Computed values

Formula  Symmetry  System  Functional  Remark  Result  lab value
Zr_Ga at the 180° (21-30) domain wall in wurtzite GaN  -  IDB* domain wall, kink-to-kink distance 2½ cells, step carried by the kinks already present, charge state q = +1, planar defect density of 1 per 87 Å² of wall  HSE06 on r2SCAN+rVV10 geometries  not checked against measurements  activation energy for motion of an equal area of pristine domain wall 1.137 eV  -
amorphous InGaZnO4  -  O atom (bonded to 1 Ga and 2 Zn; 3.40 Å from the defect) at an O vacancy holding one H (charge +1; as H on metal; the missing O was bonded to 1 Ga and 2 Zn; nearest metals Zn at 1.8 Å, Zn at 2.6 Å, Ga at 3.5 Å, Zn at 3.6 Å and Zn at 3.6 Å)  LAK on r2SCAN geometries  such values missed their lab check; a learned potential made the glass; includes a lasting rearrangement of the glass  ¹⁷O NMR quadrupolar coupling parameter C_Q 4.04 MHz  -
dissociative electron attachment to gas-phase XeF<sub>4</sub> yielding XeF<sub>3</sub>⁻ + F  -  -  B2GP-PLYP-D3(BJ)//ωB97X-D3(BJ)  not checked against measurements  thermodynamic threshold (T = 0 K) -2.03 eV  -
sinoite (Si<sub>2</sub>N<sub>2</sub>O)  -  O vacancy next to a N antisite on the O site (V<sub>O</sub>–N<sub>O</sub>), charge 0, spin 1/2, about Cs symmetry, nucleus: N with 2 Si at 1.69 Å, part of the defect and with the most spin  PBEsol on HSE06 geometries  -  a<sub>iso</sub>(¹⁴N) 19.7 MHz; ¹⁴N dipolar HFCC A<sub>dip</sub> (A∥ = A<sub>iso</sub> + 2A_dip) 31.0 MHz; ¹⁴N quadrupole coupling constant e²qQ/h 4.16 MHz; Voronoi atomic spin population ρ 0.677 electrons  -
cubic BAs  F-43m  interstitial Fe, neutral, 2 unpaired electrons  PBEsol  from a small supercell, whose images affect the defect strongly  separation between the iron atom and each of its 4 nearest boron atoms 2.11 Å; harmonic iron–boron stretch constant for the 4 closest boron atoms 3.9 eV/Å²; separation between the iron atom and each of its 6 nearest arsenic atoms 2.46 Å; harmonic iron–arsenic stretch constant for the 6 closest arsenic atoms 4.3 eV/Å²  -
the gas-phase ion-pair formation e⁻ + SiMe(OSiH3) → Si(OSiH3)⁺ + CH3⁻ + e⁻  -  -  B2GP-PLYP-D3(BJ)//ωB97X-D3(BJ)  not checked against measurements  thermodynamic threshold (T = 0 K) 9.30 eV  -
NiO  R-3m  -  r2SCAN+rVV10//rev-vdW-DF2  open d shells are described poorly without a U; only collinear orders in a small cell were searched  M<sub>tot</sub> per f.u. 0.00 Bohr magnetons; maximum local magnetic moment 1.56 Bohr magnetons  ordered moment 2 μB (rhombohedral, for Ni, neutron diffraction)
otherwise H-terminated Si<sub>0.25</sub>Ge<sub>0.75</sub>(001)-(2×1)  -  reaction Ge2H6(g) → GeH3* + GeH3* (dissociative adsorption) at the two atoms of one dimer (bare Si and bare Si), 2.51 nm² surface cell  HSE06-D3(BJ)//r2SCAN+rVV10  r2SCAN+rVV10 missed its lab check on barriers; a lower path may exist; one random arrangement of the alloy; other bonds change too; the product isn't quite the equation's  reverse barrier 1.45 eV  -
dehydrated a-SiO<sub>2</sub> surface carrying free OH groups (1.4 per nm²) alongside strained, exposed Si atoms  -  O atom (in C4H8O; bonded to C, and to Si of the surface) of reacted butanal (inserted into a surface Si-O bond), surface coverage 0.69 nm⁻²  r2SCAN+rVV10  one small patch, and a learned potential made the glass; the surface is metastable, as it has a lower form; other products may be lower  d(O–C) 1.43 Å; bond length between adsorbate O and surface Si 1.63 Å; height relative to the topmost heavy atom of the surface before adsorption -1.7 Å  -
amorphous mixed oxide of indium, gallium and zinc in the atomic proportions 4:1:1  -  O atom (neighbours Ga at 1.88 Å (which has 4 O), In at 2.10 Å (5 O), In at 2.11 Å (4 O); 2.62 Å from the defect) at an O vacancy (charge 0; the missing O was bonded to 4 In; nearest metals In at 1.7 Å, In at 1.9 Å, In at 2.4 Å, In at 2.7 Å and In at 3.5 Å)  r2SCAN  such values missed their lab check; a learned potential made the glass  ¹⁷O NMR quadrupolar coupling parameter C_Q 2.45 MHz; EFG asymmetry parameter η 0.27  -
isolated neutral B–Pb atom pair  -  lowest-lying state found, central collision (b = 0), energy in the centre-of-mass frame  scalar-relativistic CCSD(T)  not checked against measurements; lacks spin-orbit coupling, which matters here  distance of closest approach at 1 eV 1.679 Å; distance of closest approach at 3 eV 1.573 Å; distance of closest approach at 10 eV 1.382 Å; distance of closest approach at 30 eV 1.147 Å; distance of closest approach at 100 eV 0.876 Å  -
e + WF<sub>2</sub> → F + WF+ + 2e (dissociative ionization, gas phase)  -  -  r2SCAN-D4//ωB97X-D3(BJ)  not checked against measurements; a ground state's spin is unsure  thermodynamic threshold (T = 0 K) 14.12 eV  -